Formula	Symmetry	System	Theory	Substitution energy [eV]
YAl₂N₃	P3̄m1	point defect Pb_Al, on 1 of 8 sublattice sites	PET-OMat-S+D3(BJ) (machine-learned potential)	6.00
NiRu3Al4	Im-3m	Pd substituting for Ni, 1 in 4	PET-OMat-S (machine-learned potential)	-0.56